DFT results

HfIr₅Al₄ [P4/mmm], substitutional silver on the iridium site (Ag_Ir) (13-fold site), substitution level 1/20
functional: r²SCAN+D3(BJ)-ATM
remark: doubtful: it includes the strain energy of another functional's geometry
substitution energy E_sub: 2.3 eV